DFT results

compound & case & method & remark & lattice thermal conductivity κ$_L$ at 300 K including only the force-constant perturbation of the defect [W/(m·K)] \\
\hline
hexagonal GaN & Cr substitutional on Ga, q = +1, S = 2/2, n$_{def}$ = 1×10²⁰ cm⁻³, without phonon–carrier scattering, orientational average & HSE06 (partly with r2SCAN force constants) + T-matrix and Boltzmann transport & the same calculation in r2SCAN missed its lab check on dopants that give free carriers; the defect's scattering is probably a little low; leaves out scattering by the defect's spin or reorientation; the change in the bonds probably reaches beyond the atoms calculated; from a small supercell, whose images affect the defect strongly & 203 \\